clean Cu(111), (cyclopentadienyl)tris(dimethylamido)hafnium adsorbed on a full inhibitor layer of 3-hexyne (bound by hexyne → C6H9* + ½ H2; 2.7 per nm²), less one molecule per cell,, cell footprint 1.48 nm² by r2SCAN+rVV10 (remark: not checked against measurements) -> non-dissociative adsorption energy (negative if bound) -1.00 eV
OH-terminated wz-CoO(0001), 5.7 bridge-bonded OH per nm², a model for cobalt's native oxide, H2 adsorbed on a full inhibitor layer of acetylacetone (enol) (bound by Hacac + OH* → C5H7O2* + H2O; 2.8 per nm²), cell footprint 1.40 nm² by rev-vdW-DF2//r2SCAN+rVV10 (remark: r2SCAN+rVV10 missed its lab check on layers' densities and losses; this method nearly closes the oxide's gap) -> non-dissociative adsorption energy (negative if bound) -0.10 eV
clean Ru(0001), H2 adsorbed on a full inhibitor layer of acetylacetone (enol) (bound by Hacac → C5H7O2* + ½ H2; 2.5 per nm²), cell footprint 1.57 nm² by r2SCAN+rVV10 (remark: this method missed its lab check on layers' densities and losses; the adsorbed molecule has a nearly broken bond) -> non-dissociative adsorption energy (negative if bound) -0.48 eV
clean (100)-oriented TiN surface, HfCl4 adsorbed on a full inhibitor layer of acetylacetone (enol) (bound by Hacac → C5H7O2* + ½ H2; 3.4 per nm²), cell footprint 1.78 nm² by optB88-vdW//r2SCAN+rVV10 (remark: not checked against measurements) -> non-dissociative adsorption energy (negative if bound) -0.50 eV
amorphous SiO2 with 4.1 OH per nm², bis(ethylcyclopentadienyl)ruthenium adsorbed on a full inhibitor layer of butanoic acid (bound by nPrCOOH + OH* → C4H7O2* + H2O; 3.4 per nm²), less one molecule per cell,, 1.45 nm² cell by rev-vdW-DF2//r2SCAN+rVV10 (remark: not checked against measurements; one patch of a glass that a learned potential made; the slab has a lower form) -> non-dissociative adsorption energy (negative if bound) -0.71 eV
amorphous HfO2 surface with an OH density of 6.7 nm⁻², GeH4 adsorbed, cell footprint 1.19 nm² by rev-vdW-DF2//r2SCAN+rVV10 (remark: not checked against measurements; one patch of a glass that a learned potential made) -> non-dissociative adsorption energy (negative if bound) -0.32 eV
monoclinic ZrO2(-111), hydroxylated (4.5 bridging OH per nm²), bis(ethylcyclopentadienyl)ruthenium adsorbed on a full inhibitor layer of butanethiol (bound by BuSH + OH* → C4H9S* + H2O; 3.0 per nm²), cell footprint 1.33 nm² by optB88-vdW//r2SCAN+rVV10 (remark: not checked against measurements) -> non-dissociative adsorption energy (negative if bound) -1.11 eV
amorphous Ta2O5 with 4.7 OH per nm², MoCl5 adsorbed on a full inhibitor layer of butanethiol (bound by BuSH + OH* → C4H9S* + H2O; 3.1 per nm²), 1.27 nm² cell by rev-vdW-DF2//r2SCAN+rVV10 (remark: not checked against measurements; one patch of a glass that a learned potential made; other bonds change too; the slab has a lower form) -> non-dissociative adsorption energy (negative if bound) -1.25 eV
amorphous TiO2 surface with an OH density of 4.1 nm⁻², MoF6 adsorbed, cell footprint 1.46 nm² by optB88-vdW//r2SCAN+rVV10 (remark: not checked against measurements; one patch of a glass that a learned potential made) -> non-dissociative adsorption energy (negative if bound) -0.77 eV
amorphous Al2O3 with 7.2 OH per nm², Mo(CO)6 adsorbed on a full inhibitor layer of hexanethiol (bound by HexSH + OH* → C6H13S* + H2O; 4.5 per nm²), less one molecule per cell,, 1.11 nm² cell by optB88-vdW//r2SCAN+rVV10 (remark: not checked against measurements; one patch of a glass that a learned potential made; the slab has a lower form) -> non-dissociative adsorption energy (negative if bound) -0.73 eV
4H-SiC(0001):H (one Si–H bond per topmost Si), MoO2Cl2 adsorbed, cell footprint 0.98 nm² by optB88-vdW//r2SCAN+rVV10 (remark: not checked against measurements; on the hexagonally stacked one of this polytype's two terraces) -> non-dissociative adsorption energy (negative if bound) -0.39 eV
a-WO3 surface (4.1 OH nm⁻²) representing the native oxide of tungsten, methoxo(methyl)bis(methylcyclopentadienyl)hafnium adsorbed, cell footprint 1.46 nm² by optB88-vdW//r2SCAN+rVV10 (remark: not checked against measurements; one patch of a glass that a learned potential made) -> non-dissociative adsorption energy (negative if bound) -1.54 eV
clean W(110), bis(ethylbenzene)molybdenum adsorbed on a full inhibitor layer of 3-hexyne (bound by hexyne → C6H9* + ½ H2; 3.4 per nm²), less one molecule per cell,, cell footprint 1.48 nm² by r2SCAN+rVV10 (remark: not checked against measurements; a structure isn't fully relaxed) -> non-dissociative adsorption energy (negative if bound) -1.06 eV
clean Mo(110), acetic acid adsorbed, cell footprint 1.12 nm² by RPBE//r2SCAN+rVV10 (remark: not checked against measurements; the adsorbed molecule has a nearly broken bond) -> non-dissociative adsorption energy (negative if bound) -0.49 eV
Cl-capped silicon (100)-(2×1) surface, one Cl on each atom of the dimers, B2H6 adsorbed, cell footprint 1.18 nm² by rev-vdW-DF2//r2SCAN+rVV10 (remark: not checked against measurements) -> non-dissociative adsorption energy (negative if bound) -0.17 eV
AlN(0001) fully covered by NH2 and NH3 in a 3:1 ratio, one per top Al site, Hf(NO3)4 adsorbed, cell footprint 1.00 nm² by rev-vdW-DF2//r2SCAN+rVV10 (remark: not checked against measurements; the adsorbed molecule has a nearly broken bond; the polar slab has an unscreened field) -> non-dissociative adsorption energy (negative if bound) -0.56 eV
Ge(100)-(2×1), with one H on each dimer atom, butanethiol adsorbed, 1.28 nm² cell by ωB97M-V//r2SCAN+rVV10 (remark: not checked against measurements) -> non-dissociative adsorption energy (negative if bound) -0.49 eV
NH2/NH-terminated amorphous Si3N4 (4.3 NH2/nm², 4.3 NH/nm²), AsH3 adsorbed, cell footprint 1.16 nm² by HSE06-D3(BJ)//r2SCAN+rVV10 (remark: not checked against measurements; one patch of a glass that a learned potential made; the slab has a lower form) -> non-dissociative adsorption energy (negative if bound) -0.51 eV
OH-covered Cu2O(100) (5.6 bridging OH per nm²), a model for native Cu oxide, tetrakis(ethylmethylamido)hafnium adsorbed, cell footprint 1.43 nm² by rev-vdW-DF2//r2SCAN+rVV10 (remark: not checked against measurements) -> non-dissociative adsorption energy (negative if bound) -1.11 eV
amorphous MoO3 with 4.1 OH per nm² (a model of molybdenum's native oxide), tris(acetylacetonato)ruthenium adsorbed, 1.46 nm² cell by r2SCAN+rVV10 (remark: not checked against measurements; an electron probably moves on adsorption; one patch of a glass that a learned potential made; the adsorbed molecule is an ion) -> non-dissociative adsorption energy (negative if bound) -1.81 eV